Formula, Case, Method, Remark, Result
uncovered (111) face of rhodium, "surface Rh atom (bonded to 9 Rh, and to C and Co of the adsorbate; 0.2 Å above the adsorbate-free surface's top heavy atom; one of 2 alike) beside reacted dicobalt hexacarbonyl tert-butylacetylene (split into C10H10Co2O4 (on Rh) and 2 × CO (on Rh)), coverage 1.01 per nm²", r²SCAN on r²SCAN+rVV10 geometries, other products may be lower, "Bader charge of Rh (ground state) 0.01 e; Bader charge of Rh (with the core hole, counting its charge) -0.10 e; range of the initial-state Rh 3d5/2 shifts over the like atoms (highest less lowest) 0.22 eV"
single Rh atom on free-standing graphene with an O-doped divacancy (4 rim C atoms replaced by O), where it lands, r²SCAN+rVV10, -, Bader charge of Rh 0.18 e; shortest Rh-C distance 1.99 Å